When a free-standing 1.51 nm thick (0001) film of Os (P63/mmc) (7 atomic layers, 300 K, current along [11-20], by projection on atomic spheres) is calculated with r2SCAN, the G$_{layer}$/G$_{total}$ (ballistic, layer 1 from the top) is 18.9 %, the G$_{layer}$/G$_{total}$ (ballistic, layer 2 from the top) is 11.3 %, the G$_{layer}$/G$_{total}$ (ballistic, layer 3 from the top) is 12.7 % and the G$_{layer}$/G$_{total}$ (ballistic, layer 4 from the top) is 14.2 %.

When a free-standing 1.84 nm thick (111) film of CoSi2 (Fm-3m) (18 atomic layers, both faces Si-terminated and cut 0.77 Å above the next Co layer, with 8.2 N atoms/nm² adsorbed in an ordered layer on the top face, 300 K, current along [10-1], by projection on atomic spheres) is calculated with r2SCAN (remark: the adsorbed layer is unstable against desorbing as molecules), the fraction of the ballistic conductance carried by layer 18 from the top (Si) is 3.4 %.

We ran r2SCAN on a free-standing 1.76 nm thick (111) film of Rh (Fm$\bar{3}$m, cubic) (8 atomic layers thick, top surface covered by an ordered nitrogen overlayer at 8 atoms nm⁻², T = 300 K, current ∥ [10$\bar{1}$], from atomic-sphere projections) (remark: magnetic here, unlike the bulk, perhaps spuriously; functionals differ widely on its moments; the adsorbed layer is unstable against desorbing as molecules) and found that its ballistic conductance fraction on the N adatoms is 0.8 %, its G$_{layer}$/G$_{total}$ (ballistic, layer 1 from the top) is 9.4 %, its G$_{layer}$/G$_{total}$ (ballistic, layer 2 from the top) is 13.4 %, its G$_{layer}$/G$_{total}$ (ballistic, layer 3 from the top) is 12.7 %, its G$_{layer}$/G$_{total}$ (ballistic, layer 4 from the top) is 12.3 % and its G$_{layer}$/G$_{total}$ (ballistic, layer 5 from the top) is 12.3 %.

We ran PBEsol on a free-standing 4.07 nm thick (111) film of Pt (Fm$\bar{3}$m, cubic) (18 monolayers, 300 K, transport along [10$\bar{1}$], projected onto atomic spheres) and found that its G$_{layer}$/G$_{total}$ (ballistic, layer 7 from the top) is 5.6 %, its G$_{layer}$/G$_{total}$ (ballistic, layer 8 from the top) is 5.6 %, its G$_{layer}$/G$_{total}$ (ballistic, layer 9 from the top) is 5.5 %, its G$_{layer}$/G$_{total}$ (ballistic, layer 10 from the top) is 5.5 %, its G$_{layer}$/G$_{total}$ (ballistic, layer 11 from the top) is 5.6 % and its G$_{layer}$/G$_{total}$ (ballistic, layer 12 from the top) is 5.6 %.

We ran r2SCAN on a free-standing 1.19 nm thick (111) film of Au (Fm$\bar{3}$m, cubic) (5 monolayers, 300 K, transport along [10$\bar{1}$], projected onto atomic spheres) and found that its G$_{layer}$/G$_{total}$ (ballistic, layer 1 from the top) is 21.1 %, its G$_{layer}$/G$_{total}$ (ballistic, layer 2 from the top) is 19.1 % and its G$_{layer}$/G$_{total}$ (ballistic, layer 3 from the top) is 19.6 %.

We ran r2SCAN on a free-standing 0.67 nm thick (112) film of TaAs (I41md) (6 atomic layers, unlike faces with the top one Ta-terminated, 300 K, current along [1-10], by projection on atomic spheres) (remark: magnetic here, unlike the bulk, perhaps spuriously; functionals differ widely on its moments; very sensitive to the Fermi level) and found that its fraction of the ballistic conductance carried by layer 1 from the top (Ta) is 35.3 %, its fraction of the ballistic conductance carried by layer 2 from the top (As) is 4.4 %, its fraction of the ballistic conductance carried by layer 3 from the top (Ta) is 23.0 %, its fraction of the ballistic conductance carried by layer 4 from the top (As) is 3.3 %, its fraction of the ballistic conductance carried by layer 5 from the top (Ta) is 28.8 % and its fraction of the ballistic conductance carried by layer 6 from the top (As) is 5.2 %.

We ran r2SCAN on a free-standing 1.72 nm thick (110) film of PtAl (P2$_{1}$3, cubic) (30-atomic-layer slab, both surfaces Al-terminated and cut 0.65 Å above the next Al/Pt layer, T = 300 K, transport along [001], projected onto atomic spheres) and found that its fraction of the ballistic conductance carried by layer 1 from the top (Al) is 1.6 %, its layer-resolved ballistic conductance fraction (layer 2 from the top, mixed Al–Pt plane) is 6.7 %, its fraction of the ballistic conductance carried by layer 3 from the top (Pt) is 6.7 %, its fraction of the ballistic conductance carried by layer 4 from the top (Pt) is 4.7 %, its layer-resolved ballistic conductance fraction (layer 5 from the top, mixed Al–Pt plane) is 5.4 % and its fraction of the ballistic conductance carried by layer 6 from the top (Al) is 0.7 %.

We ran r2SCAN on a free-standing 0.66 nm thick (100) film of CoSi (P2$_{1}$3, cubic) (from projections on atom-centered spheres, film 12 atomic layers thick, both surfaces ending in Co/Si and cut 0.87 Å above the next Co/Si layer, ordered adsorption of 5.2 H atoms per nm² on the upper one, current flow at 300 K along the in-plane <100> direction that conducts better) (remark: magnetic here, unlike the bulk, perhaps spuriously) and found that its fraction of the ballistic conductance carried by layer 6 from the top (Si) is 1.2 %, its fraction of the ballistic conductance carried by layer 7 from the top (Si) is 1.2 %, its fraction of the ballistic conductance carried by layer 8 from the top (Co) is 12.6 %, its fraction of the ballistic conductance carried by layer 9 from the top (Co) is 23.3 %, its fraction of the ballistic conductance carried by layer 10 from the top (Si) is 3.4 % and its fraction of the ballistic conductance carried by layer 11 from the top (Si) is 2.6 %.